Calculated properties

r2SCAN predicts that a N substitutional on Se paired with a missing Se atom in ZnSe (zinc(II) selenide) (charge +1, atom: Se with 4 Zn at 2.37 to 2.50 Å, 4.0 Å from the defect) has a ground-state Bader charge of Se of -0.80 e and a change in Se Bader charge relative to the perfect crystal of 0.01 e.